Computed values

Calculations on a tantalum interstitial defect in monoclinic hafnium oxide (P2<sub>1</sub>/c, No. 14) (total magnetic moment 1 μB for q = 0 and 0 μB for q = -1) with DD-r2SCAN yield a mass-weighted structural difference ΔQ = (Σ m<sub>i</sub> ΔR_i²)^½ between charge states 0 and -1 of 2.05 amu^½ Å and a maximum atomic displacement between charge states 0 and -1 of 0.10 angstrom.

With r2SCAN, we obtain for a carbon interstitial defect complexed with arsenic on a lattice site in diamond cubic silicon (Fd-3m, No. 227) (total magnetic moment 1 μB for q = 0 and 0 μB for q = -1) (remark: it has rearranged away from the named sites) a mass-weighted structural difference ΔQ = (Σ m<sub>i</sub> ΔR_i²)^½ between charge states 0 and -1 of 0.82 amu^½ Å and a maximum atomic displacement between charge states 0 and -1 of 0.05 angstrom.

With HISS, we obtain for Bi on Si's site in beta-Si3N4 (P63/m) (net spin 1 μB at charge 0 and 0 μB at charge -1, in a metastable form at charge -1) (remark: one charge is never the lowest (negative U)) a mass-weighted structural difference ΔQ = (Σ m<sub>i</sub> ΔR_i²)^½ between charge states 0 and -1 of 3.26 amu^½ Å and a maximum atomic displacement between charge states 0 and -1 of 0.25 angstrom.

With r2SCAN, we obtain for a silver interstitial defect in α-gallium nitride (total magnetic moment 1 μB for q = +2 and 0 μB for q = +1) (remark: one charge would lose its carrier to a band) a mass-weighted structural difference ΔQ = (Σ m<sub>i</sub> ΔR_i²)^½ between charge states +2 and +1 of 1.96 amu^½ Å and a maximum atomic displacement between charge states +2 and +1 of 0.13 angstrom.

Calculations on Cd on Si's site in alpha-quartz SiO2 (P3221) (net spin 4 μB at charge +2 and 3 μB at charge +1, in a metastable form at charge +1) with DD-r2SCAN (remark: the same atoms are lower as another defect; the spin is unsure) yield a mass-weighted structural difference ΔQ = (Σ m<sub>i</sub> ΔR_i²)^½ between charge states +2 and +1 of 4.39 amu^½ Å and a maximum atomic displacement between charge states +2 and +1 of 0.33 angstrom.

Calculations on a molybdenum interstitial defect in 4H-silicon carbide (total magnetic moment 2 μB for q = +2 and 1 μB for q = +1) with DD-r2SCAN (remark: the spin is unsure) yield a mass-weighted structural difference ΔQ = (Σ m<sub>i</sub> ΔR_i²)^½ between charge states +2 and +1 of 0.62 amu^½ Å and a maximum atomic displacement between charge states +2 and +1 of 0.04 angstrom.